Simulation summary

otherwise H-saturated Si(001)(2×1), reaction SiH2* → Si* + H2(g) (elimination from an adsorbed fragment; the group's H leaves with one of its own H atoms) bridging neighbouring atoms of two dimers in one row (Si and Si), in-plane supercell area 2.36 nm²
functional: ωB97M-V//r2SCAN+rVV10 with a CCSD(T) cluster correction
remark: not checked against measurements
reaction energy ΔE$_{r}$ to the isolated products: 1.39 eV
reaction energy to the adsorbed products, before desorption: 1.36 eV
desorption energy of the gaseous product: 0.02 eV